{"formula": "diffusion of the N self-interstitial along the Σ13 (510)[001] symmetric tilt grain boundary in rock-salt TiN", "xc": "DFT-PBEsol", "remark": "not checked against measurements", "segregation energy from the same defect in bulk TiN (negative if bound) [eV]": -4.30}
{"formula": "C vacancy with added 4 H near the interface of SiO2 on the polar faces of 4H-SiC", "case": "3.8 Å into the 4H-SiC from interface 1, the Si face, (0001), of 4H-SiC against SiO2", "xc": "DFT-HSE06", "remark": "one site in one model; shallow levels aren't counted", "stable charge with the Fermi level at the VBM of 4H-SiC [e]": 2, "stable charge with the Fermi level at the CBM of 4H-SiC [e]": 0.00}
{"formula": "the aqueous cleavage of the Si-Si bond of SiF-Si at a corner of a ten-atom cage cut from silicon and capped with H, as on a (111) face (a cluster model of silicon) by HF2⁻ with NH4⁺", "case": "3 further explicit waters, etchant at 1 mol/L, its parts already together, associative path", "xc": "LC-ωPBE-D3(BJ)/SMD//B3LYP-D4", "remark": "this method missed its lab check", "Gibbs energy barrier at 25 °C (largest rise from the reactants or any minimum reached first) [kJ/mol]": 108.0, "log10 of the Eyring rate per bond in s⁻¹ (25 °C, 1 mol/L of preassociated etchant)": -6.1}
{"formula": "aqueous conversion of [Hf(C6H5O7)(H2O)5]⁺ (square antiprismatic, singlet, ligand bound by 1 alcohol O and 2 carboxyl O, protonated at carboxyl O) to [Hf(C6H5O7)(H2O)4]⁺ (capped trigonal prismatic, singlet, ligand bound by 1 alcohol O and 2 carboxyl O, protonated at carboxyl O)", "case": "balanced by liquid water; ligand, in any protonation state: citrate", "xc": "ωB97M-V/SMD//B3LYP-D4 with no outer waters", "remark": "not checked against measurements", "standard Gibbs energy change at 25 °C [kJ/mol]": 4.9}
{"formula": "the reaction AlH2(dmap)* → AlH2* + dmap* on Al/Cu-terminated θ-CuAl2(101)", "case": "dmap: 1-dimethylamino-2-propoxide", "xc": "RPBE//rev-vdW-DF2", "remark": "a bond is so stretched that an adsorbate may be little more than its pieces; the barrier may be far too high, as the path may not begin at the reactant's lowest pose; DFT didn't follow the whole path", "activation barrier from the adsorbed reactant [eV]": 0.99}
{"formula": "Ta2N (ditantalum nitride)", "sg": "P-31m", "case": "P(i) diffusion, at rest P takes a site of N and pushes that atom out", "xc": "DFT-r2SCAN", "remark": "not checked against measurements; the lowest interstitial has a host atom off its site, which may take a high barrier to reach; in the undisturbed crystal it would dissolve less, bind to vacancies more strongly and perhaps move faster; reaching this path from the most stable site may cost more", "migration barrier for diffusion in three dimensions (without zero-point energy) [eV]": 3.29, "migration barrier for diffusion in three dimensions (with zero-point energy) [eV]": 3.28}
{"formula": "the reaction Ni(CH2CHCH2)2* → Ni(CH2CHCH2)(CH2CHCH)* + H* on Al/Ni-terminated NiAl(110) precovered with 10.7 H per nm²", "case": "0.94 nm² cell", "xc": "optB88-vdW//rev-vdW-DF2", "remark": "the same calculation in rev-vdW-DF2 missed its lab check on clean surfaces' barriers; the layer rearranges into a higher form than its reference, and a lower one may exist", "activation barrier from the adsorbed reactant [eV]": 1.41, "energy of the transition state relative to the gas-phase reactant [eV]": 0.49, "energy of the transition state less that on the clean surface, both relative to the gas [eV]": 0.71}
{"formula": "reaction MoCp2Cl2(g) + 2 CH3CH2OH(g) → Mo(s) + 2 CpH(g) + 2 CH3CHO(g) + 2 HCl(g)", "xc": "ωB97M-V with measured sublimation enthalpies", "remark": "this method missed its lab check", "reaction enthalpy at 298 K [eV]": 1.95}
{"formula": "HfZrO4", "sg": "Pc", "case": "F on O's site next to La on Zr's site, polar orthorhombic phase, Hf and Zr in alternate (001) planes, charge +1, spin 1/2, on the O site with 2 Hf and 1 Zr at a mean 2.11 Å, about C1 symmetry, nucleus: Hf with 7 O at 2.02 to 2.27 Å, 4.02 Å from the atom with the most spin", "xc": "PBEsol on HSE06 geometries", "remark": "a lower, rearranged state exists", "net spin on the atom (in its Voronoi cell) [electrons]": 0.008}
{"formula": "Si3N4 on polar-face Al0.25Ga0.75N", "case": "Al atom (bonded to 4 N at 1.80 to 2.00 Å; 1.8 Å from the defect's centre; 1.3 Å into the Al0.25Ga0.75N from the interface at the N face (000-1) of Al0.25Ga0.75N) at an N dangling bond (backed by two Al and one Ga) (charge -1; 0.9 Å into the Al0.25Ga0.75N from the interface at the N face (000-1) of Al0.25Ga0.75N) in a stack", "xc": "HSE06 ΔSCF", "remark": "atoms' shifts narrowly missed their lab check; one small model of the interface; the frozen core made Al's shifts 12% off in test molecules", "core-level Al 2p binding-energy shift (relative to the mean line inside the Al0.25Ga0.75N without the defect) [eV]": -0.40}
{"formula": "4H-SiC", "sg": "P63mc", "case": "Ti on Si's site next to interstitial C, 4H polytype, charge -1, spin 1/2, on the quasi-cubic site of Si, about Cs symmetry, nucleus: C with 1 C at 1.38 Å, 2 Si at 1.80 to 1.81 Å and 1 Ti at 2.08 Å, 1.38 Å from the atom with the most spin", "xc": "PBEsol on HSE06 geometries", "isotropic ¹³C hyperfine coupling a [MHz]": -10.6, "axial ¹³C hyperfine coupling b (A∥ = a + 2b) [MHz]": 7.85, "net spin on the atom (in its Voronoi cell) [electrons]": 0.074}
{"formula": "interstitial O in amorphous InGaZnO4 of low density (4.75 g/cm³)", "case": "mean over sites", "xc": "DFT-HSE06", "remark": "a learned potential made the glass; not checked against measurements; it may sooner change its charge at most sites; a lower hop is often missed", "lowest single-hop barrier (charge 0, the O-O bond passes to another pair of O) [eV]": 1.56}
{"formula": "NiSi(010) surface step SiCl2I2(ad) → SiClI2(ad) + Cl(ad) (Ni/Si-terminated, cell edges b < a < c)", "xc": "optB88-vdW//rev-vdW-DF2", "remark": "the same calculation in rev-vdW-DF2 missed its lab check; the path may rise further; only an estimate, as no saddle converged", "activation barrier from the adsorbed reactant [eV]": 0.15, "energy of the transition state relative to the gas-phase reactant [eV]": -0.75}
{"formula": "wurtzite aluminum nitride", "case": "Be–Li complex (BeAl–LiAl), charge -1, spin 1, about C1 symmetry, nucleus: N with 1 Be at 1.78 Å, 2 Al at 1.89 to 1.91 Å and 1 Li at 2.18 Å, with the most spin", "xc": "DD-PBE0 on HSE06 geometries", "isotropic ¹⁴N hyperfine coupling a [MHz]": 10.0, "axial ¹⁴N hyperfine coupling b (A∥ = a + 2b) [MHz]": 17.9, "quadrupole coupling eQVzz/h of ¹⁴N [MHz]": 5.68, "net spin on the atom (in its Voronoi cell) [electrons]": 0.771}
{"formula": "H interstitial defect in amorphous In2O3", "case": "180-atom sample no. 3", "xc": "DD-PBE0 + transition-state theory with r²SCAN prefactors", "remark": "a learned potential made the glass; the activation energy is too high, to judge by measurements", "log10 of the defect's diffusivity in cm²/s (charge +1, at 100 °C)": -18.2}
{"formula": "N vacancy near the interface of SiO2 on polar GaN surfaces", "case": "0.7 Å into the GaN from interface 2, the N face, (000-1), of GaN against SiO2, total charge +2, reaction: H in the N vacancy → the vacancy + H on a nearby anion", "xc": "r²SCAN + transition-state theory with a kT/h prefactor", "remark": "one path at one site in one model; may include a change elsewhere in the stack; not checked against measurements", "log10 of the zero-point-corrected forward rate per second (at 125 °C)": -5.8, "log10 of the zero-point-corrected forward rate per second (at 400 °C)": 2.1, "log10 of the zero-point-corrected reverse rate per second (at 125 °C)": -8.7, "log10 of the zero-point-corrected reverse rate per second (at 400 °C)": 0.4}